We ran r²SCAN on the (0001) surface of RbMg(CO3)F (P-62m) and found that its surface energy γ is 0.48 J/m².